DFT results

Rb2TiTeO6 (Fm-3m) was studied in r2SCAN+rVV10, where its mean atomic volume equals 12.4 Å^3/atom.
LaPdGa6 (No. 123) was studied in r2SCAN meta-GGA, where its mean atomic volume equals 19.0 Å^3/atom.
SnSi3 (P-4m2) was studied in r2SCAN+rVV10, where its mean atomic volume equals 23.3 Å^3/atom.
Sr3Fe2MoO9 (No. 165) was studied in r2SCAN+U, where its mean atomic volume equals 12.3 Å^3/atom.